Sc2Ti2O7 in C2/m, No. 12 was studied in PBEsol, where its volume equals 13.0 Å³ per atom.
The (11-20) surface of L11 PtCu in R-3m (6.8 Å film) was studied in PBE, where its surface energy equals 1.86 J/m².